According to DFT (r2SCAN), orthorhombic magnesium germanium nitride has an elastic modulus c11 of 285 GPa, an elastic modulus c12 of 128 GPa, an elastic modulus c13 of 77.6 GPa, an elastic modulus c22 of 277 GPa, an elastic modulus c23 of 100 GPa and an elastic modulus c33 of 290 GPa. At the DFT (r2SCAN) level, TiVSn4 (space group I4/mcm, no. 140) shows an elastic modulus c11 of 131 GPa, an elastic modulus c12 of 57.9 GPa, an elastic modulus c13 of 49.8 GPa, an elastic modulus c33 of 141 GPa, an elastic modulus c44 of 48.4 GPa and an elastic modulus c66 of 53.6 GPa. At the r2SCAN+rVV10 level, Ba2ScAg3Bi4 (space group P-4m2, no. 115) shows an elastic modulus c11 of 69.2 GPa, an elastic modulus c12 of 31.6 GPa, an elastic modulus c13 of 41.8 GPa, an elastic modulus c33 of 72.6 GPa, an elastic modulus c44 of 22.6 GPa and an elastic modulus c66 of 19.0 GPa. According to DFT (r2SCAN), Cu2HgSnS4 (space group I-42m, no. 121) has an elastic modulus c11 of 91.2 GPa, an elastic modulus c12 of 61.6 GPa, an elastic modulus c13 of 61.0 GPa, an elastic modulus c33 of 90.6 GPa, an elastic modulus c44 of 32.6 GPa and an elastic modulus c66 of 38.2 GPa. At the r2SCAN+rVV10 level, C12H16F6N2O4V2 (space group P-1, no. 2) shows an elastic modulus c44 of 4.2 GPa, an elastic modulus c55 of 24.8 GPa, an elastic modulus c66 of 5.6 GPa, an elastic modulus c14 of -0.4 GPa, an elastic modulus c15 of -7.4 GPa and an elastic modulus c16 of 1.4 GPa. According to r2SCAN+U, VO (space group Pmmn) has an elastic modulus c44 of 61.7 GPa, an elastic modulus c55 of 195 GPa and an elastic modulus c66 of 67.2 GPa. According to DFT (r2SCAN), Ba2Zn7F18 (space group P-1, no. 2) has an elastic modulus c44 of 34.1 GPa, an elastic modulus c55 of 33.0 GPa, an elastic modulus c66 of 33.4 GPa, an elastic modulus c14 of 2.1 GPa, an elastic modulus c15 of -9.1 GPa and an elastic modulus c16 of 1.3 GPa. At the r2SCAN+rVV10 level, yttrium monoxide (space group P-3m1, no. 164) shows an elastic modulus c11 of 182 GPa, an elastic modulus c12 of 95.1 GPa, an elastic modulus c13 of 32.7 GPa, an elastic modulus c33 of 112 GPa, an elastic modulus c44 of 29.3 GPa and an elastic modulus c14 of -10.2 GPa. At the r2SCAN+rVV10 level, Sc5Te6 (space group P-3m1, no. 164) shows an elastic modulus c11 of 92.5 GPa, an elastic modulus c12 of 30.6 GPa, an elastic modulus c13 of 40.5 GPa, an elastic modulus c33 of 100 GPa, an elastic modulus c44 of 50.9 GPa and an elastic modulus c14 of 0.9 GPa. At the DFT (r2SCAN) level, CaZn2GaGe (space group Imm2, no. 44) shows an elastic modulus c11 of 117 GPa, an elastic modulus c12 of 39.7 GPa, an elastic modulus c13 of 32.9 GPa, an elastic modulus c22 of 116 GPa, an elastic modulus c23 of 33.8 GPa and an elastic modulus c33 of 153 GPa. At the r2SCAN+rVV10 level, CuC3NH4I (space group P-1, no. 2) shows an elastic modulus c24 of 8.5 GPa, an elastic modulus c25 of 2.3 GPa, an elastic modulus c26 of 9.2 GPa, an elastic modulus c34 of 16.9 GPa, an elastic modulus c35 of 2.6 GPa and an elastic modulus c36 of 0.5 GPa. According to DFT (r2SCAN), Ag7Ga3 (space group C2/m) has an elastic modulus c46 of 0.1 GPa.